Simulation summary

* amorphous In-Ga oxide (In:Ga = 1:1), O atom (neighbours In at 2.09 Å (which has 6 O), In at 2.18 Å (5 O), In at 2.23 Å (6 O); 3.17 Å from the defect) at an O vacancy holding one H (charge -1; as H on metal; the missing O was bonded to 2 In and 1 Ga; nearest metals Ga at 1.9 Å, In at 2.3 Å, In at 2.5 Å, In at 3.6 Å and Ga at 3.7 Å): DFT-r2SCAN (remark: not checked against measurements; a learned potential made the glass; it may ionize in a larger cell; metals trap two of the electrons, and in HSE06 such forms are almost never as stable as charge +1; without the cell's charged background, about 0.2 eV higher per unit of positive charge; with the core hole its sign may differ) initial-state oxygen 1s core-electron binding energy minus its mean value in the film without defects -0.95 eV, initial-state contribution to the O 1s binding energy shift, referenced to the same atom with no defect present -0.67 eV
* fluorinated monoclinic HfO2(-111), with 18.3 F per nm², surface Hf atom (bonded to 3 O, 4 F and H; 2.2 Å below the adsorbate-free surface's top heavy atom) beside intact adsorbed SiHMe3, coverage 0.76 per nm²: PBEsol ΔSCF on r2SCAN+rVV10 geometries (remark: its lab check passed, but had no case like this; the surface is metastable, as it has a lower form; its calibration, in a metal, may not carry over; a bond of the surface opens; less sure for a transition metal in a compound) Hf 4f7/2 core ionization energy (relative to the vacuum level of the surface with no adsorbate, calibrated using one experimental peak) 24.07 eV
* cubic zinc sulphide, S-on-Zn antisite defect (S_Zn), net magnetization 0 μB (q = +2), 1 μB (q = +1): DFT-HSE06 (remark: the spin is unsure; a lower electronic state was found; such values missed their lab check) PL band width W(0 K) for electron capture by the +2 state 0.28 eV
* hydrolytic cleavage of the silicon–germanium bond of the SiGe model compound Si(GeH3)(OH)2-GeH3 by H2O in an aqueous medium, microsolvated by 4 additional waters, in pure water, associative channel: ωB97M-V/SMD//B3LYP-D4 (remark: this method missed its lab check; ωB97M-V's barriers for Ge and SiGe are far above those from measured etch rates) Gibbs free energy of activation ΔG‡ at 25 °C for the greatest climb from the reactants or any previously reached minimum 69.4 kJ/mol, log₁₀(k_TST/s⁻¹) per bond (pure H₂O, 25 °C) 0.6
* Ti2AlN [P63/mmc], Pt migration by the vacancy mechanism, on Al's site, paired with a vacancy of Al: DFT-r2SCAN local magnetic moment on Pt in the transition state 0 μ_B, saddle-point relaxation volume 1.5 Å^3, shortest Pt–Al separation in the transition-state geometry 2.79 angstrom, shortest Pt–Ti separation in the transition-state geometry 2.80 angstrom
* clean nickel (111) surface, ordered monolayer of the amine C8H19N (R-NH2 → RNH2*, R = octyl), molecular coverage 4.81 nm⁻², 1 per periodic cell: BEEF-vdW on rev-vdW-DF2 geometries (remark: not checked against measurements; uncertain by about 0.2 μB) adsorption-induced change in the spin magnetic moment of the ferromagnetic slab -0.2 μB per molecule
* clean (001) surface of InAs in the β2(2×4) structure, reaction GaCl3(g) → GaCl2* + Cl* (dissociative adsorption; GaCl2 goes to the As atom and Cl to the In atom) at a threefold atom at the trench's edge and the dimer atom that it bears (bare In and bare As), 2.96 nm² supercell: transition-state theory on RPBE//r2SCAN+rVV10 (remark: r2SCAN+rVV10 missed its lab check on barriers; a lower path may exist) log10 of the rate constant in s⁻¹ from the adsorbed state at 400 °C 8.0, log10 of the rate constant in s⁻¹ from the adsorbed state at 550 °C 8.9, log10 of the rate constant in s⁻¹ from the adsorbed state at 700 °C 9.5
* In-on-Al substitutional defect near the amorphous Al2O3/amorphous InGaZn4O7 heterointerface, within a-Al2O3, 1.7 Å beyond interface 2, first shell of 5 O: DFT-HSE06 (remark: one site in one model; shallow levels aren't counted) stable charge state q for any EF in the a-InGaZn4O7 gap 0.00 e
* a-Al2O3 with Pt(111) top and bottom electrodes, mean line of the regular O atoms 3 to 5.5 Å from the metal in the amorphous Al2O3 in a stack: LAK ΔSCF on r2SCAN geometries (remark: one small model of the interface; the oxide's binding energies are probably too high) O 1s core-electron binding energy (CEBE) from the Fermi level, with one-line calibration to experiment 530.63 eV
* the aqueous cleavage of the Si-C bond of Si(OH)3-CH3 (a cluster model of a low-k organosilicate) by acid hydrolysis with H3O⁺, 6 further explicit waters, etchant at 1 mol/L, dissociative path: LC-ωPBE-D3(BJ)/SMD//B3LYP-D4 (remark: this method missed its lab check; no saddle was found, so a constrained structure stands in for it; probably too high, as the hydronium must stay beside the bond) G_rel of TS3 (forming Si···O bond, 3 H transfers, zero at separated reactants, 25 °C) 151.2 kJ/mol
* one adsorbed bismuth atom at a step with a triangular microfacet (B type) on the (111) surface of iridium: transition-state theory on RPBE with r2SCAN+rVV10's prefactor (remark: the same calculation in r2SCAN+rVV10 missed its lab check on barriers) step-edge diffusion hop rate per path along the lower side of the step at 25 °C 1000 s⁻¹, step-edge diffusion hop rate per path along the lower side of the step at 100 °C 68000 s⁻¹, step-edge diffusion hop rate per path along the lower side of the step at 250 °C 7.9e+06 s⁻¹, step-edge diffusion hop rate per path along the lower side of the step at 400 °C 1.1e+08 s⁻¹
* (101)-oriented alpha-cristobalite SiO2 with 4.9 Q3 Si-OH surface sites per nm², band of the symmetric Si-C stretch of CH3 bonded to Si (mixed with the symmetric Si-O stretch of O bonded to two Si; one mode per cell) at the reacting site before the step O-SiMe3* + ZrCp(NMe2)3 → O-Zr(C5H5)(NMe2)2* + SiMe3(NMe2) (earlier: SiMe3(NMe2) binds at O-H and loses NMe2 as HNMe2), 1.6 nm² surface cell: r2SCAN+rVV10 (remark: not checked against measurements; less sure, as it couples to atoms that were held) IR band intensity per simulation cell (electric field along the surface normal) 6.4 km/mol